DFT results

| Crystal | Space group | Functional | Remark | Total magnetic moment per atom [μ_B/atom] |
|---|---|---|---|---|
| AlZnMgAgTe4 | Pc | r2SCAN+rVV10 | - | 0.00 |
| Bi3LuO6 | I-42m | r²SCAN | - | 0.00 |
| La16Au23Al7SiI | P1 | r²SCAN | - | 0.00 |
| Pu2Sr3O7 | Cmc2_1 | r2SCAN+rVV10 | the magnetic order is undecided | 0.67 |
| In3Ir | I-4 | r²SCAN | - | 0.00 |
| Re3RuNi2O11F | P-1 | r²SCAN | - | 0.00 |
| BiOTe2 | C2 | r²SCAN | - | 0.00 |
| Os3Nd2B5 | C2 | r²SCAN | 4f moments left out | 0.00 |
| CdPb3S4 | R-3m | r2SCAN+rVV10 | - | 0.00 |
| Bi2Ir | Pa-3 | r²SCAN | - | 0.00 |
| TeO2F2 | P2_1/c | r²SCAN | - | 0.00 |
| Cu3LaCa3O6Cl2 | I4mm | r2SCAN+rVV10 | - | 0.00 |
| MgY2NSe2F | P-1 | r²SCAN | - | 0.00 |
| Ca9Sn7Se16 | Pm-3n | r2SCAN+rVV10 | - | 0.00 |
| Sc3RbO5 | R32 | r²SCAN | - | 0.00 |
| MnBa4O6 | I4/mmm | r²SCAN | - | 0.00 |
| Au3Ir10Ni5 | P-3m1 | r²SCAN | the magnetic order is undecided | 0.22 |
| PrLaF6 | P321 | r2SCAN+rVV10 | 4f moments left out | 0.00 |
| RaAgAuGeS4 | P21 | r²SCAN | - | 0.00 |
| Ba2BiAlO6 | Fm-3m | r2SCAN+rVV10 | - | 0.00 |
| Bi4Pt3Pd | P-3m1 | PBEsol | - | 0.00 |
| Cs2Ga2O7B2 | P2_1/c | r²SCAN | - | 0.00 |
| Zr3Pt2CuIn2Sb | I-4m2 | r²SCAN | - | 0.00 |
| Sn2Zr2Y3Sb | P4/nmm | r²SCAN | the magnetic order is undecided | 0.00 |